When the reaction O-H* + SiCl4 + pyridine → O-SiCl3* + pyridine·HCl (first ligand exchange) on α-cristobalite SiO$_{2}$(101) surface with 4.9 single silanol groups/nm² (periodic cell with a 1.63 nm² cross section) is calculated with transition-state theory on HSE06-D3(BJ)//r²SCAN+rVV10 (remark: r2SCAN+rVV10 missed its lab check on barriers), the log10 k for the surface reaction of the adsorbed reactant (k in s⁻¹, 100 °C) is 3.2, the log10 k for the surface reaction of the adsorbed reactant (k in s⁻¹, 200 °C) is 5.0, the log10 k for the surface reaction of the adsorbed reactant (k in s⁻¹, 300 °C) is 6.1 and the log10 k for the surface reaction of the adsorbed reactant (k in s⁻¹, 400 °C) is 7.0.